Within r2SCAN+U, the Cr(SO4)F (11-1) surface [C2/c, #15] (terminated by O over S, O and 2 O, from the bulk band edges) is found to have a CBM depth below vacuum of 6.71 eV.

Within r2SCAN+rVV10, a neutral Hg vacancy in MgHgTe2 [R3m] (Hg-rich) is found to have an E_f (unrelaxed) of 2.31 eV and a Δμ_tot of 0.0 μB.

V_{O} in tetragonal rutile tin dioxide was studied in hybrid DFT (HSE06), where its net magnetic moment of the defect with charge +2 equals 0 μB, its net magnetic moment of the defect with charge +1 equals 1 μB and its net magnetic moment of the defect with charge 0 equals 0 μB.

Within r2SCAN+rVV10 with HSE06 band edges, V_{Ba} in BaAs2 [Pc, #7] (Wyckoff position 2a at (0.55, 0.42, 0.2), chemical potentials most favourable to the defect) (remark: further charges may be stable) is found to have a formation energy for EF in the middle of the band gap of 1.16 eV.